Computed values

crystal	symmetry	case	method	remark	result
α-Al2O3	R-3c	Tc on Al's site, net spin 1 μB at charge -1 and 0 μB at charge -2	r2SCAN meta-GGA	-	mass-weighted structural difference ΔQ = (Σ m_i ΔR_i²)^½ between charge states -1 and -2 1.58 amu^½ Å; max. atomic displacement, -1/-2 0.10 Å
polar orthorhombic hafnium(IV) oxide	Pca2_1	carbon-hydrogen pair (C_O–H_i), charge +3, at a 3-fold site of O, C1 symmetry, local vibrational mode: the 3rd highest of 5, a bend or wag of H across its bond to C	r2SCAN meta-GGA	-	harmonic wavenumber ν̃ 1203 1/cm; harmonic frequency with ¹³C substituted for ¹²C at the defect C atom 1194 1/cm
Zr substituting for one Cu atom at a depth of 2.1 Å in Cu(111)	-	-	rev-vdW-DF2	-	Zr z-coordinate relative to the top atoms of the clean slab (positive towards vacuum) -1.79 Å; off-site displacement of Zr 0.26 Å; shortest Zr–Cu distance 2.61 Å; q_Bader(Zr) 1.38 e; maximum host-atom displacement 0.35 Å
AlN(10-10) with 1 ML NH2 atop surface Al and 1 ML H atop surface N (one per site)	-	band of the symmetric N-H stretch of weakly hydrogen-bonded NH2 bonded to Al (2 modes per cell) at the reacting site before the step N-H* + N-Hf(NH2)3* → (N)2Hf(NH2)2* + NH3 (earlier: HfCl4 binds at N-H and loses Cl as HCl, then NH3 replaces the grafted group's Cl with NH2, releasing HCl (three times)), 0.9 nm² surface cell	DFT (PBEsol)	another conformer than in r2SCAN+rVV10	harmonic freq. (intensity-weighted avg.) 3309 1/cm
orthorhombic ZrSi2 (zirconium disilicide)	Cmcm	one Ar atom captured by the Zr monovacancy, 10 Si neighboring Ar, counting the cost of forming the Zr vacancy, chemical potentials from gas-phase Ar and elemental Zr	RPBE on rescaled r²SCAN geometries	not checked against measurements	E_sol (no ZPE) 8.40 eV; heat of solution with the ZPE correction calculated in r2SCAN 8.45 eV
hexagonal Ti5Si3 (pentatitanium trisilicide)	P6_3/mcm	solute In atoms, chemical potentials bounded by the elemental phases or spontaneous vacancy formation, competing compounds not considered	optB86b-vdW on r²SCAN geometries	the same calculation in r2SCAN missed its lab check; this route is in doubt	equilibrium E_a for Ti-vacancy-assisted diffusion from the ground-state site, Ti-rich 6.81 eV; Q (V_Ti mechanism, equilibrium, Si-rich, from the most stable site) 3.93 eV
elementary step SiH4* → SiH3* + H* on the Si termination of tetragonal MoSi2(112) at 16.9 nm⁻² F precoverage	-	supercell area of 1.24 nm²	r²SCAN+rVV10//rev-vdW-DF2	the same calculation in rev-vdW-DF2 missed its lab check on clean surfaces' barriers; the surface itself rearranges; the layer has a lower arrangement that the search missed; the layer rearranges into a higher form than its reference, and a lower one may exist; may include a further rebuilding of the surface	transition-state energy relative to the adsorbed reactant 1.61 eV
diamond-cubic Ge	Fd-3m	Au on Ge's site, at the measured lattice, charge +1	r2SCAN meta-GGA	the ground state's spin is unsure	atoms-in-molecules (AIM) charge of one germanium atom 2.4 Å from the defect's center 0.08 e; Ge Bader charge averaged over 3 atoms located 2.5 Å from the center of the defect 0.17 e; atoms-in-molecules (AIM) charge of one germanium atom 3.9 Å from the defect's center 0.00 e; Ge Bader charge averaged over 8 atoms located 4.0 Å from the center of the defect 0.01 e; Ge Bader charge averaged over 2 atoms located 4.1 Å from the center of the defect 0.00 e
Si0.5Ge0.5(100), with OH on each dimer's Si and H on its Ge, on alternate sides of the row	-	band of the bend of GeH bonded to Ge and two Si (2 modes per cell) at the reacting site before the step O-H* + SiMe3(NMe2) → O-SiMe3* + HNMe2, 1.2 nm² cell	r²SCAN+rVV10	one random arrangement of the alloy	harmonic vibrational frequency of the band's lowest mode 546 1/cm; harmonic wave number of the uppermost mode in the band 568 1/cm
reaction Al(hfac)I* → Al(hfac)* + I* on Al/Cu-terminated η2-CuAl(001) (axes b < c < a)	-	hfac: hexafluoroacetylacetonate	harmonic transition-state theory on rev-vdW-DF2	this method missed its lab check on barriers	lg(k_fwd/s⁻¹) at 200 °C 8.3; lg(k_fwd/s⁻¹) at 300 °C 9.1; lg(k_fwd/s⁻¹) at 400 °C 9.6; log10 of the reverse rate coefficient in s⁻¹ per surface site at 300 °C, for unit coverages of the reacting species 11.1
a-SiO2/β-Ga2O3(001)	-	O atom (bonded to 2 Si at 1.60 to 1.64 Å with an angle of 118°; 1.5 Å into the amorphous SiO2 from the interface) in a stack	HSE06 hybrid DFT	one small model of the interface	ground-state intrinsic atomic orbital (IAO) charge on the oxygen atom -0.90 e
Hf(NH3)Br2 adsorbed on Hf/N-terminated HfN(100)	-	-	rev-vdW-DF2	this method missed its lab check	E_f (vs. Hf(s), HBr(g), NH3(g), H2(g)) -5.28 eV